DFT results

compound & space group & theory & magnetization M [μB/atom] \\
\hline
LiHg2GaS4 & I-42m & r²SCAN & 0.0 \\